Computed values

Compound & System & Functional & Remark & Result \\
\hline
bare Ru(0001) slab & reaction Hf(NEtMe)4 → C12H31HfN4* + H* (by C-H scission; Hf(NEtMe)4 = tetrakis(ethylmethylamido)hafnium) at a full inhibitor layer of bis(dimethylamino)dimethylsilane (bound by SiMe2(NMe2)2 → SiC6H17N2* + ½ H2; 1.9 per nm²), less one molecule per cell,, 1.57 nm² surface unit cell, gas-phase pressure of 10 Pa & transition-state theory on optB88-vdW//r2SCAN+rVV10 & not checked against measurements; with estimated vibrations & Arrhenius activation energy of the reaction from the adsorbed state at 250 °C 0.72 eV; log k (base 10, k in s⁻¹) for the surface reaction from the adsorbed state at 250 °C 2.8; log10 of the backward rate constant (s⁻¹) at 250 °C 6.8; log10 of the reactive uptake coefficient at 250 °C -3.6 \\
bare Cu(111) slab & reaction Ru(tmm)(CO)3 → Ru(tmm)(CO)2* + CO* (Ru(tmm)(CO)3 = tricarbonyl(trimethylenemethane)ruthenium) at a full inhibitor layer of pivalic acid (bound by tBuCOOH → C5H9O2* + ½ H2; 3.4 per nm²), less one molecule per cell,, 1.48 nm² surface unit cell, gas-phase pressure of 10 Pa & transition-state theory on r2SCAN+rVV10 & not checked against measurements; an unconfirmed saddle; the inhibitors move aside, over an unknown barrier; with estimated vibrations & Arrhenius activation energy of the reaction from the adsorbed state at 250 °C 0.42 eV; log10 of the attempt frequency for reaction from the adsorbed state in s⁻¹ at 250 °C 13.1; log k (base 10, k in s⁻¹) for the surface reaction from the adsorbed state at 250 °C 9.0; log10 of the backward rate constant (s⁻¹) at 250 °C 8.2; lg(r$_f$ / s⁻¹) per site, reverse reaction excluded, T = 250 °C 4.2 \\
bare W(110) slab & reaction HfCp(NMe2)3 → C11H22HfN3* + H* (by C-H scission; HfCp(NMe2)3 = (cyclopentadienyl)tris(dimethylamido)hafnium) at a full inhibitor layer of bis(dimethylamino)dimethylsilane (bound by SiMe2(NMe2)2 → SiC4H12N* + C2H6N*; 1.3 per nm²), 1.48 nm² surface unit cell, gas-phase pressure of 10 Pa & transition-state theory on optB88-vdW//r2SCAN+rVV10 & not checked against measurements; the inhibitors move aside, over an unknown barrier; with estimated vibrations & Arrhenius activation energy of the reaction from the adsorbed state at 250 °C 1.37 eV; log k (base 10, k in s⁻¹) for the surface reaction from the adsorbed state at 250 °C -5.0; log10 of the backward rate constant (s⁻¹) at 250 °C 5.2; log10 of the reactive uptake coefficient at 250 °C -16.5 \\
amorphous HfO2 with 6.7 OH per nm² & reaction [C6H13S]* + HfCp(NMe2)3 → NMe2* + [C6H13S]Hf(C5H5)(NMe2)2 (HfCp(NMe2)3 = (cyclopentadienyl)tris(dimethylamido)hafnium) at a full inhibitor layer of hexanethiol (bound by HexSH + OH* → C6H13S* + H2O; 4.2 per nm²), 1.19 nm² cell, gas at 10 Pa & transition-state theory on rev-vdW-DF2//r2SCAN+rVV10 & not checked against measurements; a higher saddle may lie on the way; from a constrained structure, not a true saddle; one patch of a glass that a learned potential made; with estimated vibrations & Arrhenius activation energy of the reaction from the adsorbed state at 250 °C 3.06 eV; log k (base 10, k in s⁻¹) for the surface reaction from the adsorbed state at 250 °C -21.4; log10 of the reactive uptake coefficient at 250 °C -35.4 \\
amorphous SiO$_2$ surface with an OH density of 4.1 nm⁻² & reaction O-H* + HfCp2Cl2 → O-Hf(C5H5)2Cl* + HCl (HfCp2Cl2 = dichlorobis(cyclopentadienyl)hafnium), 1.45 nm² surface unit cell, gas-phase pressure of 10 Pa & transition-state theory on HSE06-D3(BJ)//r2SCAN+rVV10 & r2SCAN+rVV10 missed its lab check on sticking probabilities; a lower path may exist; one patch of a glass that a learned potential made; the adsorbed and transition states count from slightly different forms of the surface; the slab has a lower form & Arrhenius activation energy of the reaction from the adsorbed state at 250 °C 0.97 eV; log k (base 10, k in s⁻¹) for the surface reaction from the adsorbed state at 250 °C 2.0 \\
bare Mo(110) & reaction Mo(MeCp)(CO)2(NO) → O* + C8H7MoNO2* (Mo(MeCp)(CO)2(NO) = dicarbonyl(methylcyclopentadienyl)(nitrosyl)molybdenum) at a full inhibitor layer of butanethiol (bound by BuSH → C4H9S* + ½ H2; 5.9 per nm²), less one molecule per cell,, 1.54 nm² cell, gas at 10 Pa & transition-state theory on rev-vdW-DF2//r2SCAN+rVV10 & not checked against measurements; from a constrained structure, not a true saddle; the inhibitors move aside, over an unknown barrier; the rate leaves out the wait in a deeper state, so may be far too fast; the top may be a constrained point on the way into the layer; with estimated vibrations & Arrhenius activation energy of the reaction from the adsorbed state at 250 °C 1.17 eV; log k (base 10, k in s⁻¹) for the surface reaction from the adsorbed state at 250 °C 0.8; log10 of the backward rate constant (s⁻¹) at 250 °C -31.7; log10 of the reactive uptake coefficient at 250 °C -14.8 \\
amorphous Si$_3$N$_4$ with 4.3×10¹⁴ cm⁻² NH$_2$ and 4.3×10¹⁴ cm⁻² NH & reaction N-H* + HfCp(NMe2)3 → N-Hf(C5H5)(NMe2)2* + HNMe2 (HfCp(NMe2)3 = (cyclopentadienyl)tris(dimethylamido)hafnium) at a full inhibitor layer of acetic acid (bound by AcOH + NH2* → C2H3O2* + NH3; 4.3 per nm²), 1.16 nm² surface unit cell, gas-phase pressure of 10 Pa & transition-state theory on r2SCAN+rVV10 & not checked against measurements; from a constrained structure, not a true saddle; its edge-sharing tetrahedra may be unusually reactive; one patch of a glass that a learned potential made; the slab has a lower form; with estimated vibrations & Arrhenius activation energy of the reaction from the adsorbed state at 250 °C 1.96 eV; log10 of the attempt frequency for reaction from the adsorbed state in s⁻¹ at 250 °C 11.0; log k (base 10, k in s⁻¹) for the surface reaction from the adsorbed state at 250 °C -7.9; log10 of the reactive uptake coefficient at 250 °C -21.6 \\
bare Co(0001) & reaction aniline → NHPh* + H* (by N-H scission), 0.84 nm² cell, gas at 10 Pa & transition-state theory on optB88-vdW//r2SCAN+rVV10 & r2SCAN+rVV10 missed its lab check on sticking probabilities & Arrhenius activation energy of the reaction from the adsorbed state at 250 °C 0.67 eV; log k (base 10, k in s⁻¹) for the surface reaction from the adsorbed state at 250 °C 6.7; log10 of the backward rate constant (s⁻¹) at 250 °C 5.1; log10 of the reactive uptake coefficient at 250 °C 0.0 \\
Cu$_2$O(100) surface bearing 5.6 bridging OH groups per nm², representing the native oxide of copper & reaction C4H10O3P* + H2O → BuPO3H2 + OH* at a full inhibitor layer of butylphosphonic acid (bound by BuPO3H2 + OH* → PC4H10O3* + H2O; 5.6 per nm²), 1.43 nm² surface unit cell, gas-phase pressure of 10 Pa & transition-state theory on optB88-vdW//r2SCAN+rVV10 & r2SCAN+rVV10 missed its lab check on layers' densities and losses; a higher saddle may lie on the way & Arrhenius activation energy of the reaction from the adsorbed state at 250 °C 1.30 eV; log k (base 10, k in s⁻¹) for the surface reaction from the adsorbed state at 250 °C -2.7; log10 of the backward rate constant (s⁻¹) at 250 °C 9.4; log10 of the reactive uptake coefficient at 250 °C -15.8 \\
amorphous TiO$_2$ surface with an OH density of 4.1 nm⁻² & reaction O-H* + MoCl5 → O-MoCl4* + HCl at a full inhibitor layer of acetylacetone (enol) (bound by Hacac + OH* → C5H7O2* + H2O; 2.0 per nm²), less one molecule per cell,, 1.46 nm² surface unit cell, gas-phase pressure of 10 Pa & transition-state theory on r2SCAN+rVV10 & not checked against measurements; one patch of a glass that a learned potential made; with estimated vibrations & Arrhenius activation energy of the reaction from the adsorbed state at 400 °C 0.21 eV; log10 of the attempt frequency for reaction from the adsorbed state in s⁻¹ at 400 °C 13.2; log k (base 10, k in s⁻¹) for the surface reaction from the adsorbed state at 400 °C 11.6; log10 of the backward rate constant (s⁻¹) at 400 °C 12.3; log10 of the reactive uptake coefficient at 400 °C 0.0 \\
Si(100)-(2×1) with Cl-Si-Si-Cl surface dimers (one Cl per dimer atom) & reaction Cl* + PH2(tBu) → PH(tBu)* + HCl (PH2(tBu) = (tert-butyl)phosphine), 1.18 nm² surface unit cell, gas-phase pressure of 10 Pa & transition-state theory on HSE06-D3(BJ)//r2SCAN+rVV10 & r2SCAN+rVV10 missed its lab check on sticking probabilities; a higher saddle may lie on the way; the saddle may be that of another motion & Arrhenius activation energy of the reaction from the adsorbed state at 250 °C 0.96 eV; log k (base 10, k in s⁻¹) for the surface reaction from the adsorbed state at 250 °C 1.1; log10 of the backward rate constant (s⁻¹) at 250 °C 6.3; log10 of the reactive uptake coefficient at 250 °C -12.7 \\
hydroxylated monoclinic ZrO2(-111), with 4.5 bridging OH per nm² & reaction O-H* + HfCp2Me2 → O-Hf(C5H5)2Me* + CH4 (HfCp2Me2 = bis(cyclopentadienyl)dimethylhafnium), 1.33 nm² cell, gas at 10 Pa & transition-state theory on rev-vdW-DF2//r2SCAN+rVV10 & this method missed its lab check on sticking probabilities; includes a rearrangement of the surface & Arrhenius activation energy of the reaction from the adsorbed state at 250 °C 0.37 eV; log k (base 10, k in s⁻¹) for the surface reaction from the adsorbed state at 250 °C 8.4 \\